crystal, symmetry, theory, lowest zone-centre optic mode frequency (negative when imaginary) [1/cm]
NaBa2O3, #71, DFT-PBEsol, 34.49